First-principles data

Formula  Space group  Theory  Density of states within about 0.2 eV of the Fermi energy [states/eV per atom]
Sn2AuAg5  #38  PW91  0.268